We ran CCSD(T)//ωB97X-D3(BJ) on the gas-phase dissociation BH2(OH) → BH(OH) + H (remark: not checked against measurements) and found that its BDE at 0 K is 4.42 eV.

When non-polar orthorhombic HfO₂ (space group Pbcn) doped with 6.25 cat.% Cd and charge-balanced by oxygen vacancies on 3.12% of oxygen sites (unstressed, disorder represented by a single Hf₃₀Cd₂O₆₂ quasirandom cell) is calculated with r2SCAN+rVV10, the effective coordination of Cd atoms is 4.9, the average bond length l_av of Cd is 2.212 Å, the effective coordination of Hf atoms is 5.7, the average bond length l_av of Hf is 2.073 Å, the effective coordination of O atoms is 2.9 and the average bond length l_av of O is 2.078 Å.

We ran scalar-relativistic r2SCAN on a single gas-phase pair of neutral N and Br atoms (putative electronic ground state) and found that its ΔE from the lowest to the next-lowest electronic configuration found at R = 0.125 Å is 0.49 eV, its ΔE from the lowest to the next-lowest electronic configuration found at R = 0.15 Å is 0.17 eV, its ΔE from the lowest to the next-lowest electronic configuration found at R = 0.2 Å is 0.27 eV, its ΔE from the lowest to the next-lowest electronic configuration found at R = 0.25 Å is 0.51 eV, its ΔE from the lowest to the next-lowest electronic configuration found at R = 0.3 Å is 0.18 eV and its ΔE from the lowest to the next-lowest electronic configuration found at R = 0.35 Å is 0.46 eV.

When the 6-cation-layer brookite TiO₂(001) slab in vacuum (indexed to lattice parameters 9.2, 5.4 and 5.1 Å, peroxo groups on both faces, from 2 added O per 50 Å² cell on each) is calculated with r2SCAN+rVV10 (remark: not checked against measurements), the mean cation–anion bond length in cation layer 1 (numbered from the higher-vacuum-level side) is 1.923 Å, the mean cation–anion bond length in cation layer 2 (numbered from the higher-vacuum-level side) is 1.942 Å, the mean cation–anion bond length in cation layer 3 (numbered from the higher-vacuum-level side) is 1.944 Å, the mean cation–anion bond length in cation layer 4 (numbered from the higher-vacuum-level side) is 1.945 Å, the mean cation–anion bond length in cation layer 5 (numbered from the higher-vacuum-level side) is 1.942 Å and the mean cation–anion bond length in cation layer 6 (numbered from the higher-vacuum-level side) is 1.954 Å.

When *CHCHCHCHCH → *CHCHCHCHC + *H over W(110) is calculated with rev-vdW-DF2 (remark: not checked against measurements), the reaction energy E_rxn, non-interacting separate adsorbates is -0.57 eV.

We ran r2SCAN+rVV10 on the etch step (*Ge)(*Si)SiF2 + F(g) → (*Ge)SiF3 + *Si• (F• breaking the Si-Si back bond; once the site has reacted with 1 F2) on (100)-(2×1) Si₀.₅Ge₀.₅ with one F on each dimer atom (Si site, starting bond distances to F/F/Si/Ge = 1.59/1.59/2.34/2.38 Å, 1.22 nm² cell) (remark: one random arrangement of the alloy; the path was followed in a higher electronic state) and found that its equilibrium length of the newly formed Si-F bond in the optimized product structure is 1.57 Å.

When the gas-phase reaction WCl5 + cyclo[NHSiH2NHSiH2] → W(NHSiH2NHSiH2Cl)Cl4 (second reactant: a molecular model of a silazane ring of two Si; surface modeled: silicon nitride) is calculated with ωB97X-D3(BJ), the Hirshfeld partial charge on W in the reaction product is 0.56 e and the q(Si) at the reaction center of the product molecule (Hirshfeld) is 0.39 e.

When N on O's site in amorphous Ga-Zn oxide (Ga:Zn = 1:1) (at an O site originally bonded to Ga at 1.84 Å, Ga at 1.86 Å, Zn at 1.94 Å) is calculated with HISS (remark: a learned potential made the glass; not checked against measurements, and a related check on crystals missed; one site in one model), the E_c − ε(+1/−1) is 1.59 eV and the ε(+1/−1) − E_v is 1.87 eV.

When gaseous SeI4 (name: selenium tetraiodide) is calculated with ωB97X-D3(BJ), the shortest Se–I bond length (central atom to ligand) is 2.479 Å, the longest Se–I distance from the central atom to a ligand is 2.718 Å, the smallest iodine–selenium–iodine angle is 92 ° and the widest I–Se–I angle is 173 °.

When Mo adatom on a free-standing 1H-NbS₂ monolayer with a V_S2 column vacancy (top and bottom S of the same column missing) is calculated with RPBE on rev-vdW-DF2 geometries (remark: not checked against measurements), the energy barrier for passing through the monolayer from the landing site is 2.10 eV.

When the reaction Sc(CH3NC(CH3)NCH2)* → Sc* + CH3NC(CH3)NCH2* on Al/Sc-terminated Al3Sc(111) precovered with 12.1 N per nm² (simulation cell of 1.16 nm² in the surface plane) is calculated with r2SCAN+rVV10//rev-vdW-DF2 (remark: this method puts whole depositions too far uphill; the surface itself rearranges; the layer rearranges into a lower form than its reference; the layer rearranges into a higher form than its reference, and a lower one may exist; the layer has a lower arrangement that the search missed; may include a further rebuilding of the surface), the reaction energy E_rxn, non-interacting separate adsorbates is -0.31 eV.

We ran r2SCAN+rVV10 on an F atom (bonded to S; one of 5 alike) of intact adsorbed SF6 on bare α-Al2O3(0001) (coverage 0.73 per nm²) and found that its r(F-S) is 1.57 Å and its height h above the top non-H atom of the adsorbate-free slab is 4.1 Å.

We ran r2SCAN+rVV10 on the reaction N-H* + SiMe2(C2H4CF3)(NMe2) → N-SiMe2(C2H4CF3)* + HNMe2 (SiMe2(C2H4CF3)(NMe2) = (dimethylamino)dimethyl(3,3,3-trifluoropropyl)silane) on amorphous Si₃N₄ with 4.3×10¹⁴ cm⁻² NH₂ and 4.3×10¹⁴ cm⁻² NH (lateral cell area: 1.16 nm²) (remark: this method missed its lab check on barriers; its edge-sharing tetrahedra may be unusually reactive; one patch of a glass that a learned potential made; the slab has a lower form) and found that its barrier height measured from the adsorbed state is 1.38 eV and its E_TS relative to the separated reactants is 0.49 eV.

We ran DFT (r2SCAN) on an In atom (bonded to 5 O; 3.76 Å from the defect) at an O vacancy (charge +2; the missing O was bonded to 1 In and 2 Ga; nearest metals Ga at 1.9 Å, In at 2.5 Å, Ga at 2.7 Å, In at 3.4 Å and Ga at 3.5 Å) in indium gallium oxide (amorphous, 1 In per 1 Ga) (remark: such values missed their lab check, which had only other elements; a learned potential made the glass; includes a lasting rearrangement of the glass; the sign means little, as η is near 1) and found that its ¹¹⁵In nuclear quadrupole coupling constant (C_Q) is -190 MHz and its EFG asymmetry parameter η is 0.90.

We ran ωB97X-D3(BJ) on gaseous InBr3(SMe2)⁻ (doublet, anion of: tribromo(dimethyl sulfide)indium) and found that its largest Br–In–S bond angle is 87 °.

We ran HSE06 ΔSCF on r2SCAN geometries on Mg on Si's site next to P on Si's site in alpha-quartz SiO2 (P3221) (charge -1, atom: O with 1 P at 1.47 Å and 1 Mg at 1.97 Å, 1.5 Å from the defect) (remark: such values missed their lab check) and found that its O 1s binding energy shift with respect to the pristine bulk is -1.17 eV.